## amorphous InGaZnO4, metal with a share of the trapped electrons at an O vacancy holding one H (charge -1; with two electrons trapped on metals)
LAK ΔSCF on r2SCAN geometries results
remark: not checked against measurements; a learned potential made the glass; without the cell's charged background, about 0.2 eV higher per unit of positive charge; some sites may ionize in a larger cell; some sites aren't minima in HSE06; some sites include a lasting rearrangement of the glass; most sites are probably less stable than at charge +1
In 3d ⟨ΔEb⟩ over the 11 sites with bonds to 3 O (zero at the mean In binding energy of the film without defects): -0.22 eV
In 3d ⟨ΔEb⟩ over the 16 sites with bonds to 4 O (zero at the mean In binding energy of the film without defects): -0.50 eV
In 3d ⟨ΔEb⟩ over the 5 sites with bonds to 5 O (zero at the mean In binding energy of the film without defects): -0.42 eV